Calculated properties

| Compound | System | Method | E_def of the sheet [eV] |
|---|---|---|---|
| single Na atom on suspended pristine single-layer 1H-WSe2, 6% biaxial tension applied | transition state for permeation through the layer | r²SCAN+rVV10 | 3.38 |
| Zn adatom on a free-standing 1H-MoTe2 monolayer containing a single top-layer Te vacancy | transition state for permeation through the layer | r²SCAN+rVV10 | 2.99 |